Calculated properties

| Crystal | Symmetry | Case | Functional | Remark | Result |
|---|---|---|---|---|---|
| Al-Mo compound AlMo | C2/m, no. 12 | - | HSE06 | - | density of electronic states g(E) within roughly 0.4 eV on either side of the Fermi level 0.436 states/eV per atom |
| V4MoSi3C8 | P3m1 | - | PBEsol | - | density of electronic states g(E) within roughly 0.4 eV on either side of the Fermi level 0.525 states/eV per atom |
| Mg4GaPb | P4/mmm | - | r2SCAN | - | density of electronic states g(E) within roughly 0.4 eV on either side of the Fermi level 0.337 states/eV per atom |
| calcium hafnium titanium oxide Ca4Hf3TiO11 | Pm, no. 6 | cell parameters taken from Sr4Hf3TiO11 | PBEsol | - | density of electronic states g(E) within roughly 0.4 eV on either side of the Fermi level 0.241 states/eV per atom |
| Ta-W-Mo compound Ta6WMo | Cmmm, no. 65 | - | PBEsol | - | density of electronic states g(E) within roughly 0.4 eV on either side of the Fermi level 1.064 states/eV per atom; energy relative to the ordered I4/mmm structure -0.743 meV atom⁻¹ |
| Nb2 P4 Si4 Ta1 W1 | I4mm, no. 107 | - | rev-vdW-DF2 | - | density of electronic states g(E) within roughly 0.4 eV on either side of the Fermi level 0.241 states/eV per atom |
| RuPd2NiSi4 | Pm | - | r2SCAN | - | density of electronic states g(E) within roughly 0.4 eV on either side of the Fermi level 0.253 states/eV per atom |
| zirconium arsenide Zr3As4 | I-43d, no. 220 | -2.4% [001] uniaxial strain | rSCAN | - | density of electronic states g(E) within roughly 0.4 eV on either side of the Fermi level 0.220 states/eV per atom |
| TaSn3SSe7 | P3m1 | -1% biaxial strain in the (0001) plane | HSE06+D3(BJ) | - | density of electronic states g(E) within roughly 0.4 eV on either side of the Fermi level 0.152 states/eV per atom; E_strained − E_unstrained 2.358 meV atom⁻¹; average in-plane stress (tensile positive) -1.643 GPa |
| Nb2 Si4 Ta1 W4 Zr1 | Amm2, no. 38 | - | r2SCAN | - | density of electronic states g(E) within roughly 0.4 eV on either side of the Fermi level 0.657 states/eV per atom; G_VRH 115.9 GPa; isotropic Young's modulus in the Voigt–Reuss–Hill (VRH) scheme 298.5 GPa; ν_VRH 0.287; speed of sound (longitudinal, polycrystalline) 5.776 km/s; speed of sound (shear waves, polycrystal) 3.155 km/s |
| iron cobalt boride FeCo2B | Pnma, no. 62 | (100) biaxial strain, ε = -1% | r2SCAN | - | density of electronic states g(E) within roughly 0.4 eV on either side of the Fermi level 0.699 states/eV per atom; spin polarization near EF -60.15 %; largest atomic spin magnetic moment 2.738 Bohr magnetons |
| VFe5S8 | Pm | -2.4% biaxial strain in the (001) plane | vdW-DF2 | - | density of electronic states g(E) within roughly 0.4 eV on either side of the Fermi level 0.733 states/eV per atom |
| Ir-Co-Ni compound Ir2Co8Ni | C2/m, no. 12 | - | r2SCAN+rVV10 | - | density of electronic states g(E) within roughly 0.4 eV on either side of the Fermi level 0.929 states/eV per atom; spin polarization near EF -62.91 %; largest atomic spin magnetic moment 2.009 Bohr magnetons |
| tin telluride Sn3Te | I-4, no. 82 | - | r2SCAN | doubtful: this method may have relaxed the cell to another structure than the given one | density of electronic states g(E) within roughly 0.4 eV on either side of the Fermi level 0.338 states/eV per atom; second-order elastic constant C11 24.30 GPa; second-order elastic constant C12 1.05 GPa; second-order elastic constant C13 5.24 GPa; second-order elastic constant C33 25.78 GPa; second-order elastic constant C44 -0.71 GPa |
| ReTe2 | Pa-3 | - | rev-vdW-DF2 | - | density of electronic states g(E) within roughly 0.4 eV on either side of the Fermi level 1.086 states/eV per atom; total energy per atom referenced to the 2H (trigonal prismatic) polymorph 35.72 meV atom⁻¹ |
| scandium yttrium nitride Sc3YN2 | P6_3/mmc, no. 194 | (0001) biaxial strain, ε = +2.4% | SCAN+rVV10 | - | density of electronic states g(E) within roughly 0.4 eV on either side of the Fermi level 0.771 states/eV per atom |